Simulation summary

With PBEsol, we obtain for a (1 0 0) slab of FeB-type titanium monosilicide (12.8 Å slab) an electronic DOS in a window of about ±0.2 eV centered on the Fermi energy of 0.519 states/eV per atom. Calculations on α-tin(II) oxide [P4/nmm, no. 129] with WC yield an electronic DOS in a window of about ±0.2 eV centered on the Fermi energy of 0.055 states/eV per atom.